Relaxed structures from a DFT study of the In vacancy at the P core of the perfect 60° dislocation in InP (F-43m)

They can include metastable forms and reference structures, such as a clean host or a free molecule. Learned potentials proposed many of the starting structures, and made any amorphous part.

The defect in the dipole's cell (In287P288, charge -3), relaxed in r2SCAN:
575
Lattice="19.6787 -20.5315 -0.9592 23.5939 20.5315 0.4259 0 0 16.707" pbc="T T T"
P 25.71 -0.475 -0.321
P 23.914 -3.851 -0.033
In 19.018 -2.97 -0.034
In 26.33 -2.982 -0.026
P 21.697 -7.265 0.14
In 24.104 -6.411 0.113
P 16.67 -3.865 0.061
P 31.573 -3.533 0.099
P 21.58 -17.549 0.181
In 24.062 -16.707 0.151
P 24.169 -14.125 0.214
In 26.612 -13.274 0.233
P 26.649 -10.678 0.209
In 21.776 -9.829 0.207
In 29.073 -9.772 0.239
P 29.082 -7.164 0.16
In 16.877 -6.406 0.216
In 31.508 -6.174 0.206
In 16.807 -16.688 0.256
P 16.953 -14.129 0.325
In 19.349 -13.249 0.255
P 19.373 -10.688 0.26
In 14.608 -9.842 0.387
P 14.523 -7.31 0.394
In 11.942 -2.955 0.439
In 34.211 -2.809 0.397
P 12.233 -10.71 0.524
In 9.736 -6.403 0.548
P 9.605 -3.869 0.529
P 42.229 -0.472 0.537
In 37.467 0.42 0.597
P 7.39 -7.319 0.734
P 34.994 -0.355 0.722
In 5.337 -2.924 0.849
P 38.008 2.948 0.76
In 35.843 7.298 0.884
P 6.35 -0.589 1.013
In 1.427 0.436 1.046
In 33.415 4.029 0.964
P 33.437 6.549 1.001
In 31.494 0.692 1.105
In 31.017 10.696 1.089
In 9.916 0.552 1.229
P 9.4 3.024 1.203
P 31.044 3.232 1.174
In 28.655 7.366 1.193
P 28.614 9.891 1.203
In 11.916 3.802 1.333
P 11.823 6.393 1.294
P 26.31 6.414 1.316
In 14.24 7.287 1.348
P 21.483 9.816 1.345
P 14.223 9.887 1.274
In 16.661 10.708 1.332
In 23.882 10.687 1.304
P 23.938 13.242 1.328
P 16.729 13.282 1.322
In 26.334 14.137 1.269
In 26.465 3.862 1.384
P 19.125 6.402 1.405
In 21.53 7.254 1.386
In 19.173 14.114 1.355
P 19.408 16.67 1.409
P 26.535 16.677 1.354
In 21.865 17.556 1.413
P 16.877 2.979 1.491
P 24.107 2.962 1.499
In 19.28 3.837 1.509
P 14.935 -0.497 1.621
In 17.287 0.429 1.706
In 24.501 0.424 1.743
P 22.132 -0.463 1.76
P 29.279 -0.378 1.761
In 22.642 -2.99 2.03
P 20.255 -3.852 2.071
P 27.666 -3.79 2.093
In 15.441 -2.991 2.122
In 30.102 -2.812 2.11
P 25.363 -7.25 2.212
In 20.469 -6.406 2.222
In 27.782 -6.358 2.231
P 17.971 -17.566 2.324
In 20.397 -16.677 2.269
P 20.54 -14.112 2.332
In 22.964 -13.26 2.301
P 22.994 -10.687 2.295
P 30.276 -10.687 2.345
In 25.414 -9.826 2.288
P 18.086 -7.276 2.301
P 32.724 -7.132 2.313
In 15.788 -13.252 2.422
In 18.176 -9.828 2.352
In 35.199 -6.362 2.445
P 15.795 -10.705 2.46
In 13.313 -6.449 2.476
P 13.137 -3.923 2.468
P 35.401 -3.797 2.472
In 37.914 -2.974 2.54
In 11.013 -9.827 2.586
P 10.937 -7.299 2.608
P 38.659 -0.489 2.635
In 41.094 0.428 2.624
In 6.272 -6.423 2.842
In 8.739 -3.076 2.787
P 6.355 -3.893 2.944
In 33.732 0.614 2.896
In 36.893 3.871 2.856
P 37 6.416 2.946
In 5.119 0.363 3.027
P 34.51 3.085 3.015
P 2.569 -0.45 3.129
In 32.248 7.372 3.097
P 5.559 2.938 3.205
P 32.212 9.891 3.159
In 8.053 3.768 3.283
In 29.918 4.077 3.254
P 8.132 6.37 3.295
P 29.847 6.593 3.274
In 27.445 10.729 3.308
In 13.003 10.783 3.35
P 9.619 -0.686 3.401
In 10.576 7.229 3.376
In 25.122 7.276 3.408
P 17.864 9.825 3.427
P 25.067 9.829 3.387
In 20.284 10.677 3.433
P 20.36 13.241 3.442
P 27.471 13.266 3.354
In 22.777 14.119 3.425
In 25.447 17.593 3.45
P 13.16 2.872 3.456
P 27.641 3.017 3.488
P 15.465 6.392 3.456
P 22.739 6.396 3.479
In 17.886 7.248 3.484
P 23.018 16.674 3.49
In 13.595 0.281 3.621
P 20.522 2.97 3.617
In 15.575 3.8 3.551
In 22.905 3.839 3.577
P 18.538 -0.447 3.841
In 20.915 0.425 3.831
In 28.057 0.492 3.786
P 25.718 -0.457 3.867
P 23.916 -3.846 4.143
In 19.019 -2.975 4.138
In 26.33 -2.965 4.14
P 16.665 -3.868 4.231
In 24.033 -16.703 4.334
P 21.698 -7.265 4.316
P 29.085 -7.166 4.333
In 24.104 -6.406 4.287
P 31.589 -3.531 4.251
P 21.561 -17.544 4.357
In 16.817 -16.686 4.419
P 24.162 -14.122 4.391
In 19.354 -13.252 4.427
In 26.604 -13.274 4.42
P 19.374 -10.69 4.436
P 26.647 -10.678 4.386
In 21.778 -9.83 4.382
In 29.073 -9.775 4.42
In 16.877 -6.41 4.385
In 31.514 -6.173 4.373
P 16.956 -14.128 4.496
P 12.221 -10.676 4.65
In 14.606 -9.835 4.551
P 14.514 -7.3 4.553
In 12.059 -3.133 4.645
In 34.246 -2.844 4.555
P 11.476 -0.672 4.594
P 42.205 -0.466 4.717
In 37.545 0.423 4.719
In 9.797 -6.575 4.769
P 35.123 -0.411 4.779
P 7.397 -7.334 4.908
P 9.747 -4.08 4.871
P 38.017 2.956 4.921
In 35.847 7.328 5.029
In 5.361 -2.945 5.066
In 33.444 4.076 5.104
In 1.401 0.447 5.207
P 33.442 6.584 5.167
P 6.078 -0.457 5.257
In 31.6 0.743 5.328
P 31.083 3.236 5.3
In 31.01 10.682 5.266
In 8.576 0.43 5.423
P 9.243 2.927 5.42
In 28.662 7.358 5.383
P 14.206 9.846 5.45
P 28.61 9.883 5.391
In 11.816 3.634 5.518
P 11.782 6.28 5.471
P 26.309 6.425 5.499
In 14.195 7.232 5.525
P 21.484 9.815 5.521
In 16.643 10.69 5.508
In 23.884 10.691 5.481
P 23.942 13.248 5.507
P 16.719 13.27 5.497
In 19.165 14.108 5.53
In 26.336 14.151 5.454
P 26.541 16.698 5.538
In 26.453 3.877 5.558
P 19.119 6.396 5.582
In 21.525 7.253 5.563
P 19.405 16.667 5.585
In 21.865 17.557 5.579
P 16.864 2.967 5.673
P 24.105 2.961 5.682
In 19.272 3.83 5.686
P 14.919 -0.528 5.808
P 29.386 -0.369 5.853
In 17.267 0.418 5.895
In 24.518 0.425 5.935
P 22.146 -0.459 5.96
P 20.254 -3.849 6.248
In 22.644 -2.989 6.206
P 27.676 -3.778 6.259
In 15.481 -3.004 6.324
In 30.123 -2.831 6.263
P 25.367 -7.242 6.386
In 20.468 -6.404 6.398
In 27.788 -6.35 6.4
P 17.963 -17.565 6.501
In 20.392 -16.676 6.458
P 20.538 -14.111 6.512
In 22.963 -13.261 6.487
P 22.994 -10.685 6.473
P 30.273 -10.709 6.518
In 18.176 -9.823 6.527
In 25.414 -9.82 6.466
P 18.082 -7.271 6.478
P 32.72 -7.142 6.483
In 15.796 -13.242 6.593
P 15.792 -10.696 6.629
In 35.194 -6.37 6.623
In 13.348 -6.498 6.684
P 13.207 -3.98 6.718
P 35.393 -3.8 6.661
In 37.904 -2.97 6.711
In 11.037 -9.916 6.775
P 10.994 -7.405 6.826
P 38.62 -0.477 6.829
In 41.071 0.43 6.814
In 33.941 0.615 6.847
In 6.275 -6.455 7.017
In 8.756 -3.156 7.029
In 36.915 3.901 7.013
P 6.362 -3.921 7.141
P 37.003 6.442 7.1
P 34.537 3.107 7.157
P 2.473 -0.438 7.326
In 4.937 0.449 7.331
In 32.251 7.349 7.277
P 32.213 9.865 7.331
P 5.507 2.979 7.417
In 29.939 3.999 7.412
P 29.865 6.525 7.446
In 8.012 3.786 7.517
P 8.115 6.378 7.49
In 27.439 10.722 7.49
In 12.998 10.768 7.523
P 27.467 13.259 7.534
P 9.455 -0.719 7.573
P 13.131 2.847 7.638
P 15.447 6.377 7.632
In 10.573 7.199 7.55
In 25.115 7.273 7.589
P 17.854 9.813 7.602
P 25.06 9.825 7.567
In 20.275 10.669 7.608
P 20.351 13.234 7.616
In 22.767 14.114 7.599
In 25.424 17.586 7.631
P 27.643 3.011 7.654
In 15.546 3.787 7.726
P 22.732 6.394 7.656
In 17.87 7.237 7.658
P 23 16.67 7.664
In 13.512 0.261 7.773
P 20.515 2.967 7.795
In 22.899 3.837 7.755
In 28.161 0.512 7.911
P 18.515 -0.45 8.031
P 25.808 -0.446 8.033
In 20.896 0.423 8.014
P 23.924 -3.839 8.318
In 19.03 -2.974 8.326
In 26.342 -2.968 8.313
P 16.683 -3.869 8.437
P 31.573 -3.542 8.43
P 21.699 -7.26 8.493
P 29.084 -7.167 8.504
In 24.108 -6.402 8.462
In 31.513 -6.187 8.545
P 21.556 -17.537 8.551
In 16.811 -16.684 8.597
In 24.03 -16.686 8.576
P 24.159 -14.109 8.585
In 26.604 -13.263 8.621
In 19.35 -13.247 8.607
P 19.371 -10.684 8.614
P 26.645 -10.669 8.564
In 21.777 -9.827 8.56
In 29.075 -9.777 8.59
In 16.885 -6.412 8.575
P 16.95 -14.123 8.674
In 14.614 -9.859 8.74
In 34.209 -2.853 8.734
P 11.344 -0.644 8.723
P 12.237 -10.728 8.847
P 14.534 -7.328 8.762
In 12.037 -3.096 8.824
In 9.812 -6.659 8.948
P 42.191 -0.473 8.898
P 34.987 -0.374 8.947
In 37.47 0.444 8.9
P 7.399 -7.377 9.074
P 9.784 -4.172 9.062
P 38.001 2.97 9.095
In 35.854 7.283 9.213
In 5.336 -2.977 9.256
In 33.461 4.024 9.275
P 33.444 6.539 9.343
P 6.007 -0.487 9.437
In 1.366 0.461 9.429
In 31.01 10.642 9.437
P 31.095 3.186 9.506
In 28.667 7.316 9.544
P 9.219 2.872 9.615
P 14.199 9.837 9.626
P 28.609 9.844 9.556
In 26.321 14.138 9.63
In 8.502 0.366 9.688
In 11.787 3.604 9.709
In 26.463 3.857 9.746
P 11.77 6.261 9.652
P 26.309 6.404 9.67
In 14.182 7.218 9.706
In 21.513 7.246 9.738
P 21.472 9.808 9.697
In 16.637 10.678 9.684
In 23.871 10.683 9.658
P 23.928 13.24 9.682
P 16.714 13.258 9.671
In 19.157 14.101 9.704
P 26.516 16.685 9.712
P 16.846 2.961 9.844
P 19.109 6.388 9.755
P 19.387 16.661 9.755
In 21.84 17.551 9.752
P 24.111 2.953 9.852
In 19.255 3.821 9.859
P 14.829 -0.524 10.002
P 22.166 -0.459 10.121
P 29.331 -0.412 10.083
In 17.197 0.406 10.069
In 24.546 0.42 10.085
P 20.262 -3.847 10.433
P 27.675 -3.789 10.439
In 22.65 -2.989 10.385
In 31.458 0.834 10.375
In 15.457 -2.99 10.508
In 30.128 -2.874 10.469
In 20.38 -16.669 10.645
In 25.415 -9.819 10.647
P 25.366 -7.242 10.564
In 20.473 -6.402 10.578
In 27.789 -6.361 10.577
P 17.955 -17.562 10.679
P 20.535 -14.105 10.692
In 22.961 -13.253 10.678
P 22.993 -10.679 10.653
P 30.277 -10.692 10.69
In 18.178 -9.819 10.71
P 18.088 -7.267 10.667
P 32.722 -7.134 10.66
In 15.8 -13.24 10.779
P 15.796 -10.697 10.824
In 35.197 -6.368 10.793
P 35.394 -3.798 10.825
In 13.335 -6.485 10.863
P 13.186 -3.965 10.895
In 37.908 -2.974 10.892
In 11.043 -9.951 10.96
P 11.003 -7.447 11.016
P 38.616 -0.476 10.97
In 41.064 0.434 10.983
In 34.091 0.659 11.137
In 6.259 -6.514 11.175
In 8.759 -3.302 11.196
In 36.944 3.914 11.212
P 6.339 -3.997 11.302
P 37.007 6.448 11.302
P 34.557 3.153 11.367
P 2.47 -0.445 11.525
In 4.94 0.457 11.516
In 32.258 7.329 11.453
P 32.213 9.844 11.508
P 5.563 2.966 11.615
In 29.948 4.009 11.632
P 29.864 6.525 11.627
In 27.427 10.69 11.649
P 8.127 6.371 11.665
In 10.574 7.218 11.726
P 25.048 9.804 11.737
In 13.002 10.778 11.696
P 27.447 13.222 11.697
P 13.117 2.871 11.836
P 27.653 2.994 11.84
In 8.134 3.76 11.794
P 15.449 6.377 11.808
P 22.726 6.382 11.826
In 17.869 7.236 11.833
In 25.11 7.254 11.76
P 17.852 9.814 11.78
In 20.27 10.667 11.784
P 20.34 13.233 11.792
In 22.754 14.11 11.774
P 22.969 16.668 11.835
In 25.384 17.587 11.792
P 9.25 -0.854 11.904
In 15.534 3.782 11.899
In 22.897 3.826 11.925
In 13.382 0.276 11.972
P 20.512 2.962 11.962
P 18.507 -0.452 12.18
P 25.767 -0.466 12.216
In 20.891 0.418 12.167
In 28.106 0.484 12.158
P 23.923 -3.845 12.497
In 19.017 -2.972 12.501
In 26.341 -2.983 12.499
In 24.109 -6.406 12.642
P 16.666 -3.858 12.618
P 31.577 -3.546 12.626
P 21.549 -17.54 12.727
In 24.031 -16.708 12.739
P 26.647 -10.675 12.742
In 21.778 -9.824 12.74
P 21.701 -7.26 12.672
P 29.083 -7.165 12.684
In 31.513 -6.191 12.729
In 16.821 -16.682 12.785
P 24.167 -14.123 12.76
In 26.617 -13.272 12.79
In 19.352 -13.246 12.788
P 19.374 -10.685 12.793
In 29.074 -9.775 12.765
In 16.873 -6.402 12.755
P 16.955 -14.124 12.856
In 14.602 -9.846 12.924
P 14.521 -7.313 12.946
In 34.221 -2.886 12.917
P 11.193 -0.657 12.943
In 11.993 -3.082 12.996
P 12.225 -10.715 13.058
In 9.802 -6.713 13.13
P 42.169 -0.46 13.082
P 35.137 -0.449 13.133
In 37.575 0.433 13.089
P 9.792 -4.242 13.248
P 7.382 -7.396 13.25
P 38.018 2.968 13.288
In 5.187 -3.141 13.394
In 35.843 7.292 13.414
P 5.975 -0.708 13.544
In 33.42 4.024 13.489
P 33.434 6.542 13.535
In 1.358 0.456 13.623
In 31.001 10.627 13.613
P 9.39 2.715 13.746
P 31.079 3.129 13.716
In 28.65 7.328 13.717
P 28.595 9.849 13.728
P 11.822 6.352 13.823
P 26.301 6.395 13.845
P 14.22 9.881 13.802
In 23.862 10.658 13.832
In 26.285 14.074 13.797
P 8.163 -0.567 13.866
In 11.74 3.719 13.87
In 26.462 3.846 13.93
P 19.112 6.386 13.929
In 21.515 7.237 13.912
In 14.22 7.274 13.879
P 21.464 9.796 13.871
In 16.654 10.709 13.862
P 23.895 13.208 13.855
P 16.72 13.288 13.853
In 19.165 14.115 13.885
P 26.392 16.609 13.873
P 19.395 16.675 13.94
In 21.852 17.56 13.943
P 16.857 2.968 14.012
P 24.103 2.953 14.026
In 19.263 3.82 14.031
P 14.824 -0.494 14.165
In 17.199 0.408 14.218
P 22.138 -0.467 14.285
P 29.325 -0.405 14.292
In 24.508 0.418 14.261
P 20.257 -3.85 14.605
P 27.668 -3.794 14.624
In 22.645 -2.993 14.561
In 31.519 0.743 14.623
P 25.365 -7.246 14.743
In 15.43 -2.965 14.68
In 30.116 -2.862 14.659
In 20.384 -16.672 14.824
In 22.962 -13.255 14.841
P 22.994 -10.682 14.828
In 25.415 -9.822 14.821
P 18.087 -7.27 14.837
P 32.722 -7.124 14.847
In 20.47 -6.403 14.754
In 27.786 -6.364 14.76
P 17.958 -17.565 14.866
P 20.536 -14.108 14.869
P 30.278 -10.677 14.871
In 18.178 -9.821 14.885
In 15.799 -13.24 14.957
P 15.797 -10.697 14.996
In 13.316 -6.449 15.037
In 35.197 -6.356 14.984
P 35.39 -3.785 15.031
In 8.569 -2.94 15.048
P 13.158 -3.931 15.079
In 37.908 -2.969 15.076
In 11.03 -9.9 15.17
P 10.978 -7.388 15.242
P 38.61 -0.475 15.207
In 41.059 0.432 15.19
In 34.177 0.628 15.253
In 6.253 -6.5 15.35
In 36.935 3.908 15.399
P 6.297 -3.995 15.457
P 34.552 3.139 15.548
P 37.009 6.443 15.485
In 32.248 7.351 15.64
P 2.558 -0.459 15.656
In 5.11 0.363 15.743
P 5.597 2.926 15.745
In 8.151 3.724 15.691
P 32.209 9.869 15.696
In 29.936 4.055 15.791
P 8.143 6.349 15.836
P 29.848 6.567 15.798
In 27.426 10.698 15.83
In 10.575 7.239 15.878
In 25.113 7.256 15.937
P 25.049 9.806 15.915
In 13.006 10.79 15.875
P 27.443 13.226 15.872
P 13.18 2.947 15.982
P 27.654 2.987 16.016
P 15.479 6.417 15.983
P 22.728 6.385 16.005
In 17.897 7.259 16.01
P 17.867 9.833 15.955
In 20.286 10.678 15.963
P 20.354 13.241 15.969
In 22.769 14.115 15.957
P 22.995 16.67 16.021
In 25.417 17.589 16.002
P 20.512 2.966 16.14
In 15.589 3.828 16.075
In 22.897 3.829 16.104
In 13.557 0.382 16.222
P 11.277 -0.674 16.285
P 18.514 -0.45 16.341
In 20.893 0.421 16.34
In 28.05 0.453 16.344
